Q: What does optB88-vdW give for cubic VTaNbIr (F-43m, #216)?
A: The electronic density of states near the Fermi level (within about 0.2 eV) is 0.604 states/eV per atom.

Task: estimate the LDA result for tetragonal BaAuIn2Ge (I4mm, #107) (in the BaAuAl2Ge lattice).
Answer: electronic density of states near the Fermi level (within about 0.2 eV) 0.288 states/eV per atom

Task: estimate the r²SCAN result for triclinic LaPdO4 (P-1, #2).
Answer: K_0 98 GPa

Q: What does r2SCAN+rVV10 give for Ti6N2O (P-31m)?
A: The E_f is -1.70 eV atom⁻¹.